Calculated properties

r2SCAN run on hexagonal neodymium perchlorate (space group P63/m, #176), (10-11) surface, top layer O (out of 4 O), then O (out of ClO), O (out of ClO), Cl (out of ClO), O, Cl (out of ClO), 3 O (out of 4 O) and O, from the bulk band edges (remark: 4f levels left out) finished: ionization energy = 9.3 eV
r2SCAN run on monoclinic gadolinium niobate (space group C2/c, #15), (110) surface, top layer GdO, then O, from the bulk band edges finished: ionization energy = 5.6 eV
HSE06 run on stannite-type copper manganese tin selenide, (110) surface, top layer MnSnSe2, then Cu2Se2, from the bulk band edges finished: ionization energy = 5.5 eV
r2SCAN run on tetragonal Mg3ZnO4 (space group P4/mmm, #123), (111) surface, top layer MgO, then MgO and MgO, from the bulk band edges finished: ionization energy = 4.7 eV
HSE06 run on NaErCl4 (space group P2/c), (010) surface, ending in 2 Cl over Na, from the bulk band edges (remark: 4f levels left out) finished: ionization energy = 8.3 eV
r2SCAN run on orthorhombic AgGaSeS (space group I212121, #24), (110) surface, top layer Se, then AgGa, from the bulk band edges finished: ionization energy = 5.9 eV
r2SCAN run on tetragonal Ni2W(CN)8 (space group I4/mcm, #140), (112) surface, top layer 2 C, then 2 N, from the bulk band edges finished: ionization energy = 5.6 eV
HSE06 run on tetragonal perovskite strontium zirconate, (001) surface, top layer ZrO2, then SrO, from the bulk band edges finished: ionization energy = 6.1 eV
HSE06 run on tetragonal Ba3Sn2O7 (space group I4/mmm, #139), (112) surface, top layer Ba (out of BaO), then O (out of BaO) and 2 O, from the bulk band edges finished: ionization energy = 5.1 eV
r2SCAN run on orthorhombic Bi2O2(SeO4) (space group Ccce, #68), (011) surface, top layer O, then Bi, from the bulk band edges finished: ionization energy = 6.7 eV
HSE06 run on monoclinic NaMnGe2O6 (space group C2/c, #15), (110) surface, top layer O, then MnO, from the bulk band edges finished: ionization energy = 7.0 eV
r2SCAN run on tetragonal CuMg2GaS4 (space group I-42m, #121), (001) surface, top layer half a layer of Mg, then 2 S, from the bulk band edges finished: ionization energy = 6.6 eV
r2SCAN run on ZnH2Se2O8 (space group P21/c), (001) surface, ending in O over H, O (out of SeO), Se (out of SeO), O and O, from the bulk band edges finished: ionization energy = 8.6 eV
r2SCAN run on orthorhombic Sr3Al2N4 (space group Pnna, #52), (010) surface, top layer half a layer of SrAl, then N, from the bulk band edges finished: ionization energy = 1.8 eV
r2SCAN run on rhombohedral Al7S10 (space group R32, #155), (11-20) surface, top layer 2 S, then 2 Al, from the bulk band edges finished: ionization energy = 6.9 eV
HSE06 run on tetragonal Sr4SnSe5 (space group I4, #79), (110) surface, top layer SnSe, then SrSe, from the bulk band edges finished: ionization energy = 5.4 eV
r2SCAN run on ZnSeO4·H2O (space group C2/c), (011) surface, ending in O (out of 3 O) over 2 O (out of 3 O) and SeH, from the bulk band edges finished: ionization energy = 8.3 eV
HSE06 run on Ba2GeSb4S10 (space group P42/mbc), (101) surface, ending in S over half a plane of Ba, half a plane of S, half a plane of Ba, SbS, Sb and SbS, from the bulk band edges finished: ionization energy = 5.0 eV
HSE06 run on triclinic Rb4Fe2S5 (space group P-1, #2), (001) surface, top layer S, then Rb, from the bulk band edges finished: ionization energy = 4.4 eV
HSE06 run on Mg6Ge2Si (space group Immm), (110) surface, ending in 3 Mg over Ge2Si, from the bulk band edges finished: ionization energy = 3.3 eV
HSE06 run on cubic Ba6ZrS8 (space group Fm-3m, #225), (210) surface, top layer Ba2S2 (out of Ba4S2), then S, from the bulk band edges finished: ionization energy = 5.3 eV
HSE06 run on Na2GeTeO6 (space group P-31c), (0001) surface, ending in Na over 3 O, from the bulk band edges finished: ionization energy = 6.0 eV
HSE06 run on NASICON-type calcium titanium phosphate, (0001) surface, top layer Ti, then 3 O, from the bulk band edges finished: ionization energy = 9.1 eV
HSE06 run on monoclinic Ba2UO2(PO4)2 (space group C2/m, #12), (001) surface, top layer O, then O and Ba, from the bulk band edges finished: ionization energy = 7.5 eV
HSE06 run on rhombohedral ScInF6 (space group R-3, #148), (10-14) surface, top layer 2 F, then ScInF2, from the bulk band edges finished: ionization energy = 13.0 eV
HSE06 run on Ag3VSe3S (space group R3m), (10-11) surface, ending in half a plane of Ag over Se, from the bulk band edges finished: ionization energy = 4.5 eV
HSE06 run on Si2Se3S (space group Cm), (20-1) surface, ending in Se over Se and 2 Si, from the bulk band edges finished: ionization energy = 6.2 eV
r2SCAN+rVV10 run on orthorhombic LiNO3·3H2O (space group Cmcm, #63), (110) surface, top layer H, then OH, from the bulk band edges finished: ionization energy = 6.7 eV
HSE06 run on orthorhombic InMoO4 (space group Cmmm, #65), (100) surface, top layer O, then InMoO2, from the bulk band edges finished: ionization energy = 7.0 eV
r2SCAN+rVV10 run on stannite-type Cu2CdSiTe4, (110) surface, top layer Te, then 2 Cu, from the bulk band edges finished: ionization energy = 5.4 eV
HSE06 run on orthorhombic AgMnSnS4 (space group Imma, #74), (001) surface, top layer 2 S, then 2 Sn, from the bulk band edges finished: ionization energy = 6.5 eV
r2SCAN run on clinoenstatite (MgSiO3) (space group P21/c), (100) surface, ending in half a plane of Mg over O, from the bulk band edges finished: ionization energy = 5.9 eV